DFT results

| Formula | System | Theory | Remark | Initial-state Ga 1s binding-energy shift (relative to its element's mean in the defect-free film) [eV] | Initial-state Ga 1s binding-energy shift (relative to the same atom without the defect) [eV] |
|---|---|---|---|---|---|
| amorphous InGaO_x (In/Ga = 1/1) | Ga atom (neighbours O at 1.84, 1.88, 1.91 and 1.93 Å; nearest metal Ga at 2.95 Å; 2.35 Å from the defect) at an O vacancy (charge +2; the missing O was bonded to 1 In and 2 Ga; nearest metals Ga at 2.3 Å, Ga at 2.3 Å, Ga at 2.6 Å, Ga at 2.8 Å and In at 3.1 Å) | DFT (r2SCAN) | not checked against measurements; a learned potential made the glass; without the cell's charged background, about 0.2 eV higher per unit of positive charge; with the core hole its sign may differ | 0.56 | 0.38 |
| a-Ga<sub>2</sub>O<sub>3</sub> | Ga atom (bonded to 5 O; 3.53 Å from the defect) at interstitial H (charge -1; as H on metal; nearest metals Ga at 1.7 Å, Ga at 1.8 Å, Ga at 2.6 Å, Ga at 3.2 Å and Ga at 3.4 Å) | DFT (r2SCAN) | not checked against measurements; a learned potential made the glass; usually not the lowest form at this charge; without the cell's charged background, about 0.2 eV higher per unit of positive charge; with the core hole its sign may differ | -0.06 | -0.03 |